HSE06 run on CsAgBr2 (space group P4/nmm), (001) surface, 10.1 Å film finished: specific surface energy = 0.07 J m⁻²
AM05 run on CoAl3 (space group P63/mmc, hexagonal), Al_Co⁰, calculated in a cell of 32 atoms finished: density of states within about 0.4 eV of the Fermi energy = 0.342 states/eV per atom